Simulation summary

TPSS gives Nb2BaLi2O7 in I4/mmm an electron band mass of 0.40 m0.
r²SCAN predicts that InNa3Cl6 in R3 has an electron band mass of 0.72 m0.
HSE predicts that TiCa2O3F2 in P4/nmm (at the lattice parameters of Sr2TiO3F2) has an electron band mass of 0.89 m0.
GGA-PBEsol gives SrAsH in R3m (+1.5% equibiaxial strain in (0001)) an electron band mass of 0.36 m0.
HISS+SOC predicts that NbNaO2 in P-6m2 has an electron band mass of 0.91 m0.
HSE gives HgCu2SiSSe3 in Cm an electron band mass of 0.14 m0.
GGA-PBEsol predicts that KAlSe2 in I4/mcm (+2.4% biaxial strain in the (001) plane, other dimensions held) has an electron band mass of 0.22 m0.
r²SCAN predicts that Ta2SrCa3O9 in P-3m1 has an electron band mass of 0.65 m0.
rVV10 predicts that C16H30Si2 in P-1 (external pressure of 1 GPa) (remark: doubtful) has an electron band mass of 4.61 m0.
rVV10 gives SiF4 (silicon tetrafluoride) in C2/c (+2% (001) biaxial strain, out-of-plane dimension fixed) an electron band mass of 0.63 m0.
GLLB-SC gives C12O12Ru4S4 in I-43m (external pressure of 1.5 GPa) an electron band mass of 3.76 m0.
WC gives InAlSe2 in I-42d an electron band mass of 0.35 m0.
r²SCAN gives NaMg2AlSeS3 in Cm an electron band mass of 0.28 m0.
GLLB-SC predicts that As2SO2 in C2 (+1.5% equibiaxial strain in (001)) has an electron band mass of 0.96 m0.
vdW-DF-cx gives Al2YLaO6 in Imm2 (external pressure of 3 GPa) an electron band mass of 0.77 m0.
r²SCAN predicts that AlGaIn6N8 in P3m1 (+2.4% (0001) biaxial strain, out-of-plane dimension fixed) has an electron band mass of 0.06 m0.
r2SCAN+D3(BJ) predicts that C2H8Cl2N4Se2Zn in P-1 (remark: doubtful) has an electron band mass of 2.64 m0.
r²SCAN gives Li2MgSiS4 in Aem2 (remark: doubtful: the gap is so narrow that the bands may be inverted) an electron band mass of 0.46 m0.
r²SCAN gives Ga6AlN2P5 in Cm an electron band mass of 0.32 m0.
HSE gives Na4K2I5Cl in C2/m (on the lattice of Na4Ag2I5Cl) an electron band mass of 0.31 m0.
mTASK predicts that CdMg3O4 in Cmmm has an electron band mass of 0.34 m0.
MS2 gives GaAl3O4 in C2 (-2% equibiaxial strain in (001)) (remark: doubtful) an electron band mass of 0.89 m0.
GGA-PBEsol predicts that Mn2GeSe4 in I-42m (-0.8% axial strain in the [001] direction) has an electron band mass of 0.83 m0.
TM gives C52H46S4 in P-1 (remark: doubtful) an electron band mass of 2.59 m0.
GGA-PBEsol gives Cd5SeTe4 in I-4 (+6.75% shear strain between [110] and [001]) an electron band mass of 0.05 m0.
r²SCAN predicts that BaMg2GaO4F in I4/mcm has an electron band mass of 0.36 m0.
In the lab, CdS (P63mc) shows an electron mass of 0.2 m_e (300 K). PBEsol+D3(BJ) gives wurtzite cadmium sulphide an electron band mass of 0.11 m0.
r2SCAN+D3(BJ) gives C6H18N8O6Se2 in P-1 an electron band mass of 2.09 m0.
rVV10 gives C20H14N4 in P-1 (remark: doubtful: the cell isn't fully relaxed) an electron band mass of 2.40 m0.
In the lab, unstrained SiC (4H, P63mc) shows an electron mass of 0.36 m_e (300 K). GGA-PBEsol gives 4H-silicon carbide (sheared by +2.4% between the [1-100] and [0001] axes) (remark: doubtful) an electron band mass of 0.35 m0.
r²SCAN gives ZrHfMg2N4 in P2/m (-2% equibiaxial strain in (001)) an electron band mass of 0.35 m0.
DFT-LDA gives Mg2PbSnSe2Te2 in P3m1 (-2% equibiaxial strain in (0001)) an electron band mass of 0.33 m0.